formula & system & functional & remark & result \\
\hline
bare, unpassivated ($\bar{1}$11) surface of the monoclinic polymorph of ZrO$_{2}$ & F atom (bonded to 2 Zr of the surface) of reacted F2 (split into 2 × F (on Zr)), coverage 0.75 per nm² & r2SCAN+rVV10 & other products may be lower & shortest bond length F-Zr (to the surface) 2.14 Å; longest bond length F-Zr (to the surface) 2.36 Å; height above the adsorbate-free surface's top heavy atom 0.3 Å \\
bare molybdenum(110) & MoO2Cl2 adsorbed on a full inhibitor layer of isopropanol (bound by iPrOH → C3H7O* + ½ H2; 3.9 per nm²), 1.54 nm² cell & r2SCAN+rVV10 & - & shortest distance from the molecule's Cl to the surface's Mo 2.76 Å; height of the precursor's Mo above the undisturbed layer's top heavy atom 1.4 Å; net Bader charge of the adsorbed molecule -0.89 e \\
α-aluminium oxide & O self-interstitial adjacent to an O self-interstitial, charge -2 & r²SCAN & - & Bader charge of O (one atom 2.8 Å from the defect's centre) -1.66 e; Bader charge of O (one atom 2.9 Å from the defect's centre) -0.86 e; Bader charge of Al (one atom 3.1 Å from the defect's centre) 2.51 e; Bader charge of O (one atom 3.1 Å from the defect's centre) -1.67 e; Bader charge of Al (one atom 3.2 Å from the defect's centre) 2.51 e; Bader charge of O (one atom 3.2 Å from the defect's centre) -1.65 e \\
the reaction Ti(N(CH3)2)2Cl* + Al(CH3)2Cl2* → Ti(N(CH3)2)2(CH3)Cl* + Al(CH3)Cl2* on Al-terminated Al3Ti(110) & - & harmonic transition-state theory on optB88-vdW//rev-vdW-DF2 & the same calculation in rev-vdW-DF2 missed its lab check on barriers; only an estimate, as no saddle converged & log10 of the forward rate constant in s⁻¹ (200 °C, per site at unit coverages) -3.7; log10 of the forward rate constant in s⁻¹ (300 °C, per site at unit coverages) -1.1; log10 of the forward rate constant in s⁻¹ (400 °C, per site at unit coverages) 0.8; log10 of the backward rate constant in s⁻¹ (300 °C, per site at unit coverages) 0.7 \\
anatase TiO2 with 1 Sc for Ti and 1 interstitial H in 8 formula units & lowest arrangement found, stress-free, space group Cm, the ideal anatase cell's axes a ≤ b, single domain at 0 K and fixed strain & DFT-LDA & the same calculation in r2SCAN+rVV10 missed its lab check & permittivity between fields of ±1 MV/cm (along a) 48.9; polarization induced by 1 MV/cm (along a, in the stiffer sense) 4.15 μC/cm²; energy density stored at 1 MV/cm (along a, in the stiffer sense) 2.04 J/cm³; polarization induced by 1 MV/cm (along a, in the softer sense) 4.33 μC/cm²; energy density stored at 1 MV/cm (along a, in the softer sense) 2.17 J/cm³ \\
Y-doped wurtzite Al$_{0.75}$Sc$_{0.25}$N with Y on 16.7% of cation sites & (0001) film at -1% biaxial strain, one quasi-random Al28Sc12Y8N48 cell & DFT-LDA & not checked against measurements & lattice constant a 3.301 Å; lattice constant c 5.043 Å \\
tetragonal (P42/nmc) ZrO2 with Gd on 6.25% of the cation sites and compensating vacancies on 1.56% of the O sites & clamped to the polar phase's (111) plane at +3% biaxial strain, in its own lowest orientation, one quasi-random Zr30Gd2O63 cell & r²SCAN & not checked against measurements; the tetragonal cell is distorted, and is tetragonal only on average & shortest edge of the pseudocubic cell 5.170 Å; middle edge of the pseudocubic cell 5.173 Å; longest edge of the pseudocubic cell 5.294 Å \\
reaction in which HF cleaves the Si–O bond of the borosilicate glass model fragment SiF$_{3}$-OB(OH)$_{2}$ in an aqueous medium & 3 further explicit waters, etchant at 1 mol/L, associative path & LC-ωPBE-D3(BJ)/SMD//B3LYP-D4 & this method missed its lab check & Gibbs energy of the reactant complex relative to the separated reactants (25 °C) 27.4 kJ/mol; Gibbs energy of the first transition state relative to the separated reactants (Si-F forms and H transfer, 25 °C) 34.1 kJ/mol; Gibbs energy of the first intermediate relative to the separated reactants (adduct, 25 °C) -4.7 kJ/mol; Gibbs energy of the second transition state relative to the separated reactants (Si-O forms and H transfer, 25 °C) 24.5 kJ/mol; Gibbs energy of the second intermediate relative to the separated reactants (adduct, 25 °C) 2.1 kJ/mol; Gibbs energy of the third intermediate relative to the separated reactants (adduct, 25 °C) -8.0 kJ/mol \\